When a sheet of Ga2Sb2SeS2Te3 is calculated with PBEsol (remark: doubtful), the density of states at the Fermi level is 0.407 states/eV per atom.
We ran PBE on hexagonal LaAuO$_2$ (P$\bar{6}$m2) and found that its density of states at the Fermi level is 0.287 states/eV per atom and its mean Fermi velocity is 3.124 10⁵ m/s.
We ran PBE on rock-salt VC (Fm$\bar{3}$m) and found that its density of states at the Fermi level is 0.575 states/eV per atom and its mean Fermi velocity is 4.611 10⁵ m/s.
We ran PBE on RhCo (P-6m2) and found that its density of states at the Fermi level is 1.016 states/eV per atom, its mean Fermi velocity is 3.771 10⁵ m/s, its spin polarisation near the Fermi level is -28.64 % and its largest spin moment on one atom is 1.959 μB.
When tetragonal ScAg$_4$ (I4/m) is calculated with LDA, the density of states at the Fermi level is 0.342 states/eV per atom.
We ran WC on tetragonal Ti$_2$Fe$_4$SnC (P4/mmm) and found that its density of states at the Fermi level is 0.193 states/eV per atom.
When cubic Al (Fm$\bar{3}$m) is calculated with PBEsol, the density of states at the Fermi level is 0.410 states/eV per atom and the mean Fermi velocity is 14.32 10⁵ m/s.
We ran PBEsol on trigonal TaMoSe$_3$S (P3m1) and found that its density of states at the Fermi level is 0.525 states/eV per atom.
When cubic Hf$_3$NbC$_4$ (Pm$\bar{3}$m) is calculated with r²SCAN, the density of states at the Fermi level is 0.189 states/eV per atom, the shear modulus (Hill average) is 207.1 GPa, the Young's modulus (Hill average) is 492.1 GPa, the elastic constant C11 is 558.9 GPa, the elastic constant C12 is 114.9 GPa and the elastic constant C44 is 197.7 GPa.
When tetragonal FeCoNi (I4mm) is calculated with PBEsol, the density of states at the Fermi level is 1.258 states/eV per atom, the mean Fermi velocity is 2.440 10⁵ m/s, the spin polarisation near the Fermi level is -71.69 % and the largest spin moment on one atom is 2.573 μB.
When rhombohedral ZrNbC$_2$ (R$\bar{3}$m) (uniaxially strained by +1.5% along [0001]) is calculated with PBE, the density of states at the Fermi level is 0.343 states/eV per atom, the mean Fermi velocity is 6.602 10⁵ m/s, the energy relative to the unstrained cell is 3.365 meV/atom and the uniaxial stress, positive in tension is 6.224 GPa.
We ran PBE on orthorhombic TlInAsBr (Fmmm) ((100) biaxial strain, ε = -1%) and found that its density of states at the Fermi level is 0.199 states/eV per atom, its energy relative to the unstrained cell is 0.462 meV/atom and its mean in-plane stress, positive in tension is -0.340 GPa.
We ran PBEsol on orthorhombic Ta$_2$SiGe (Pmmm) and found that its density of states at the Fermi level is 0.442 states/eV per atom, its mean Fermi velocity is 7.362 10⁵ m/s, its shear modulus (Hill average) is 80.29 GPa, its Young's modulus (Hill average) is 210.4 GPa, its Poisson's ratio (Hill average) is 0.310 and its longitudinal speed of sound in a polycrystal is 4.916 km/s.
When trigonal Sn$_4$CuAu$_3$ (P$\bar{3}$m1) ((0001) biaxial strain, ε = +1%) is calculated with AM05, the density of states at the Fermi level is 0.337 states/eV per atom, the energy relative to the unstrained cell is 2.098 meV/atom and the mean in-plane stress, positive in tension is 1.493 GPa.
We ran LDA on cubic Pt (Fm$\bar{3}$m) and found that its density of states at the Fermi level is 1.894 states/eV per atom, its mean Fermi velocity is 4.370 10⁵ m/s, its shear modulus (Hill average) is 73.05 GPa, its Young's modulus (Hill average) is 202.8 GPa, its elastic constant C11 is 373.0 GPa and its elastic constant C12 is 265.3 GPa. In experiments on it, the shear modulus is 61 GPa (polycrystal, 291 K, pure, cast), the Young's modulus is 172 GPa (fcc), the C11 is 347 GPa (fcc) and the C12 is 251 GPa (cubic, single crystal, 298 K).
When trigonal WSiC$_2$ (P3m1) ((0001) biaxial strain, ε = -3.6%) is calculated with r²SCAN, the density of states at the Fermi level is 0.309 states/eV per atom and the mean Fermi velocity is 4.400 10⁵ m/s.
We ran r²SCAN on tetragonal CoPd$_2$Fe (P4/mmm) and found that its density of states at the Fermi level is 0.448 states/eV per atom, its mean Fermi velocity is 5.454 10⁵ m/s, its spin polarisation near the Fermi level is -44.16 % and its largest spin moment on one atom is 3.376 μB.
When rhombohedral Pb$_2$CGe (R3m) (+1.8% [0001]/[1$\bar{1}$00] shear strain) is calculated with PBE+D3, the density of states at the Fermi level is 0.238 states/eV per atom, the energy relative to the unstrained cell is 0.574 meV/atom and the shear stress is 0.387 GPa.
When TaNbN2 (P-6m2) (at 6 GPa) is calculated with MS2, the density of states at the Fermi level is 0.171 states/eV per atom and the mean Fermi velocity is 4.702 10⁵ m/s.
We ran LDA+SOC on CaF2-type CoSi$_2$ and found that its density of states at the Fermi level is 0.337 states/eV per atom and its mean Fermi velocity is 7.732 10⁵ m/s.
We ran LDA on cubic AlVRe$_2$ (F$\bar{4}$3m) and found that its density of states at the Fermi level is 0.955 states/eV per atom and its mean Fermi velocity is 3.702 10⁵ m/s.
When hexagonal Ba$_2$CuTe$_3$ (P$\bar{6}$) (P = 2 GPa) is calculated with PBE (remark: doubtful), the density of states at the Fermi level is 1.503 states/eV per atom.
When RuNiGa2 (P4/mmm) (+3% shear strain between [100] and [001]) is calculated with r²SCAN, the density of states at the Fermi level is 0.305 states/eV per atom and the mean Fermi velocity is 5.954 10⁵ m/s.
When rhombohedral ScNbC$_2$ (R$\bar{3}$m) is calculated with PBEsol, the density of states at the Fermi level is 0.158 states/eV per atom and the mean Fermi velocity is 5.493 10⁵ m/s.